* MnGaGe (P4/nmm), (001) surface, ending in Ga over Ge: r2SCAN E$_{surf}$ 1.09 J/m^2
* FeB (I41/amd), (001) surface, ending in Fe over B: r2SCAN E$_{surf}$ 2.43 J/m^2
* CrBa$_2$O$_4$(010) slab (P2$_1$/c, monoclinic), top layer half a plane of Ba$_2$O$_2$, then Ba, pattern: 2 of 2 that end so: r2SCAN+U E$_{surf}$ 0.71 J/m^2
* high-temperature V3O5 (C2/c), (10-1) surface, ending in half a plane of O over O and V: r2SCAN E$_{surf}$ 1.29 J/m^2
* NdNiGe3 (Cmmm), (010) surface, ending in 2 Ge over Ni: r2SCAN E$_{surf}$ 1.74 J/m^2
* TiAg$_2$O$_3$(110) slab (C2/c, monoclinic), top layer half a plane of Ag, then O: r2SCAN E$_{surf}$ 0.76 J/m^2
* rhombohedral ZrCoF$_6$(01-12) slab, top layer half a plane of F, then 2 F and CoZr: r2SCAN+U E$_{surf}$ 0.39 J/m^2
* MgAu5Ga (P4/mmm), (001) surface, ending in half a plane of Ga over 2 Au: r2SCAN E$_{surf}$ 0.84 J/m^2
* Mn$_2$YSi$_2$(103) slab (I4/mmm, tetragonal), top layer Mn, then Si: r2SCAN E$_{surf}$ 1.54 J/m^2
* Rh2MnSb (I4/mmm), (112) surface, ending in Rh2MnSb over Rh2MnSb: r2SCAN E$_{surf}$ 1.15 J/m^2
* SnNi$_2$Tb$_2$(110) slab (P4/mbm, tetragonal), top layer half a plane of Sn, then Tb: r2SCAN E$_{surf}$ 1.41 J/m^2
* CdSe (P63mc), (10-10) surface, ending in half a plane of Cd2Se2 over CdSe: r2SCAN+rVV10 E$_{surf}$ 0.57 J/m^2